Computed values

According to DFT (r2SCAN), an O atom (bonded to 1 In, 1 Ga and 2 Zn; 3.77 Å from the defect) at an O vacancy holding one H (charge -1; as H on metal; the missing O was bonded to 1 In, 1 Ga and 2 Zn; nearest metals Ga at 1.9 Å, In at 2.2 Å, Zn at 2.2 Å, Zn at 2.7 Å and Zn at 3.6 Å) in amorphous InGaZnO4 generated with a cooling rate of 270 K/ps (remark: not checked against measurements; a learned potential made the glass; it may ionize in a larger cell; metals trap two of the electrons, and in HSE06 such forms are almost never as stable as charge +1; without the cell's charged background, about 0.2 eV higher per unit of positive charge; with the core hole its sign may differ) has an initial-state ΔBE(O 1s) vs. the O mean in the defect-free film of 0.16 eV and a change in the atom's initial-state O 1s binding energy on introducing the defect of -0.01 eV.

At the DFT (r2SCAN) level, an O atom (bonded to 3 In and 1 Zn; 3.09 Å from the defect) at interstitial H (charge -1; as a hydroxyl; nearest metals Zn at 2.5 Å, In at 2.6 Å, In at 2.7 Å, In at 3.4 Å and In at 3.6 Å) in amorphous phase of In-Ga-Zn-O with 10:1:1 cation stoichiometry (remark: not checked against measurements; a learned potential made the glass; it may ionize in a larger cell; metals trap two of the electrons, and in HSE06 such forms are almost never as stable as charge +1; includes a lasting rearrangement of the glass; without the cell's charged background, about 0.2 eV higher per unit of positive charge; with the core hole its sign may differ) shows an initial-state ΔBE(O 1s) vs. the O mean in the defect-free film of 0.11 eV and a change in the atom's initial-state O 1s binding energy on introducing the defect of -0.23 eV.

According to DFT (r2SCAN), an O atom (bonded to 2 In, 1 Ga and 1 Zn; 3.96 Å from the defect) at interstitial H (charge -1; as H on metal; nearest metals Ga at 1.7 Å, Zn at 1.8 Å, Zn at 2.7 Å, Ga at 3.0 Å and Ga at 3.1 Å) in amorphous phase of In-Ga-Zn-O with 2:2:1 cation stoichiometry (remark: not checked against measurements; a learned potential made the glass; usually not the lowest form at this charge; without the cell's charged background, about 0.2 eV higher per unit of positive charge; with the core hole its sign may differ) has an initial-state ΔBE(O 1s) vs. the O mean in the defect-free film of -0.13 eV and a change in the atom's initial-state O 1s binding energy on introducing the defect of -0.09 eV.

At the DFT (r2SCAN) level, an O atom (bonded to 3 In and 1 Zn; 3.33 Å from the defect) at an O vacancy (charge +2; the missing O was bonded to 2 In and 1 Zn; nearest metals Zn at 2.2 Å, In at 2.3 Å, In at 2.7 Å, Zn at 3.2 Å and In at 3.3 Å) in amorphous In-Ga-Zn oxide (In:Ga:Zn = 5:1:3) (remark: not checked against measurements; a learned potential made the glass; without the cell's charged background, about 0.2 eV higher per unit of positive charge; with the core hole its sign may differ) shows an initial-state ΔBE(O 1s) vs. the O mean in the defect-free film of 0.09 eV and a change in the atom's initial-state O 1s binding energy on introducing the defect of 0.23 eV.

According to DFT (r2SCAN), an O atom (bonded to 1 Ga and 3 Zn; 3.97 Å from the defect) at an O vacancy holding one H (charge +1; as H on metal; the missing O was bonded to 4 Zn; nearest metals Zn at 1.9 Å, Zn at 2.1 Å, Zn at 2.4 Å, Zn at 2.8 Å and Zn at 2.9 Å) in amorphous phase of In-Ga-Zn-O with 1:1:4 cation stoichiometry (remark: not checked against measurements; a learned potential made the glass; without the cell's charged background, about 0.2 eV higher per unit of positive charge; with the core hole its sign may differ) has an initial-state ΔBE(O 1s) vs. the O mean in the defect-free film of 0.67 eV and a change in the atom's initial-state O 1s binding energy on introducing the defect of 0.02 eV.

According to DFT (r2SCAN), an O atom (bonded to 1 In and 2 Ga; 2.75 Å from the defect) at an O vacancy holding one H (charge +1; as H on metal; the missing O was bonded to 3 In and 1 Ga; nearest metals Ga at 1.8 Å, In at 2.3 Å, In at 2.4 Å, Ga at 3.2 Å and In at 3.3 Å) in amorphous indium gallium oxide with an atomic In:Ga ratio of 1:1 (remark: not checked against measurements; a learned potential made the glass; without the cell's charged background, about 0.2 eV higher per unit of positive charge; with the core hole its sign may differ) has an initial-state ΔBE(O 1s) vs. the O mean in the defect-free film of -0.25 eV and a change in the atom's initial-state O 1s binding energy on introducing the defect of -0.23 eV.

According to DFT (r2SCAN), an O atom (bonded to 3 In and 1 Zn; 2.72 Å from the defect) at an O vacancy holding two H (charge 0; as two H on metals; the missing O was bonded to 4 In; nearest metals In at 2.1 Å, In at 2.1 Å, In at 2.3 Å, In at 2.5 Å and In at 3.5 Å) in amorphous indium zinc oxide with an atomic In:Zn ratio of 1:1 (remark: not checked against measurements; a learned potential made the glass; includes a lasting rearrangement of the glass; with the core hole its sign may differ) has an initial-state ΔBE(O 1s) vs. the O mean in the defect-free film of 0.05 eV and a change in the atom's initial-state O 1s binding energy on introducing the defect of 0.32 eV.

At the DFT (r2SCAN) level, an O atom (bonded to 3 Ga; 2.73 Å from the defect) at interstitial H (charge +1; as a hydroxyl; nearest metals Ga at 2.3 Å, Ga at 2.6 Å, Ga at 2.6 Å, Ga at 2.7 Å and Ga at 2.9 Å) in amorphous indium gallium oxide with an atomic In:Ga ratio of 1:5 (remark: not checked against measurements; a learned potential made the glass; without the cell's charged background, about 0.2 eV higher per unit of positive charge; with the core hole its sign may differ) shows an initial-state ΔBE(O 1s) vs. the O mean in the defect-free film of 0.35 eV and a change in the atom's initial-state O 1s binding energy on introducing the defect of 0.17 eV.